Computed values

At the PET-MAD-S 1.6 (machine-learned potential) level, CoNi₃Si₈ (space group #65) (+0.8% uniaxial strain along [010]) shows an energy relative to the unstrained cell of 0.461 meV/atom and a uniaxial stress, positive in tension of 1.438 GPa.
At the PET-OMat-S (machine-learned potential) level, In2GaP3 (space group P3m1) (+1.5% biaxial strain in the (0001) plane) shows an energy relative to the unstrained cell of 4.534 meV/atom and a mean in-plane stress, positive in tension of 1.929 GPa.
At the GFN1-xTB (tight binding) level, Ge3Si (space group P-4m2) (-1% biaxial strain in the (100) plane) shows an energy relative to the unstrained cell of 2.057 meV/atom and a mean in-plane stress, positive in tension of -1.383 GPa.
According to r2SCAN, ordered Mg₀.₇₅Zn₀.₂₅O (space group #221) (+2.25% shear strain between [001] and [110]) has an energy relative to the unstrained cell of 2.066 meV/atom and a shear stress of 3.123 GPa.